Simulation summary

With PBEsol on HSE06 geometries, we obtain for an Ag dopant on a Si site in alpha-quartz SiO2 (charge +1, spin 1, about C1 symmetry, nucleus: O with 2 Si at 1.60 to 1.62 Å, 5.35 Å from the atom with the most spin) (remark: a lower, rearranged state exists; may be spin-contaminated) a ¹⁷O isotropic hyperfine coupling constant of 0.01 MHz, an electron–nuclear dipolar coupling constant T for ¹⁷O (A∥ = A_iso + 2T) of -4.67 MHz, an oxygen-17 quadrupole coupling constant (QCC) of -4.93 MHz and a N↑ − N↓ in the atom's Voronoi cell of 0.061 electrons.

Calculations on a F–La defect pair (F_O–La_Hf) in monoclinic HfO2 (charge +1, spin 1/2, on the O site with 3 Hf at a mean 2.08 Å, about C1 symmetry, nucleus: O with 1 O at 2.09 Å and 4 Hf at 2.21 to 2.46 Å, 2.09 Å from the atom with the most spin) with PBEsol on HSE06 geometries yield a ¹⁷O isotropic hyperfine coupling constant of -51.2 MHz, an electron–nuclear dipolar coupling constant T for ¹⁷O (A∥ = A_iso + 2T) of -61.4 MHz, an oxygen-17 quadrupole coupling constant (QCC) of -5.61 MHz and a N↑ − N↓ in the atom's Voronoi cell of 0.390 electrons.